When the first TS on the Sn–O cleavage pathway for F⁻ attack on the SnO₂ model cluster Sn(OH)F₂-OSn(OH)₃ in aqueous solution (3 further explicit waters, etchant at 1 mol/L, a path on which the metal first binds the new group; at this point: Sn-F forms and H transfer) is calculated with B3LYP-D4/C-PCM (remark: the vibrations don't confirm a saddle), the interatomic distance r(Sn-O) for the bond to the departing group is 2.098 angstrom, the imag. freq. (abs. value) is 22 cm^-1, the length of the forming Sn–F bond is 3.424 angstrom and the angle between the incoming and leaving groups at the reaction center is 91 degrees.